1. (CH3)3CNH2 adsorbed on PF3-precovered Ru(0001) with 2.9 PF3 per nm², surface cell area 1.02 nm²: optB88-vdW//rev-vdW-DF2 (remark: the same calculation in rev-vdW-DF2 missed its lab check on clean surfaces) adsorption energy (negative if bound) -1.82 eV, change in adsorption energy from the clean surface (positive if weaker) -0.34 eV
2. Zn(C2H5)2 on Mo(110) at an initial Cp coverage of 2.3 nm⁻², surface cell area 1.75 nm²: rev-vdW-DF2 (remark: this method missed its lab check on clean surfaces) adsorption energy (negative if bound) -1.51 eV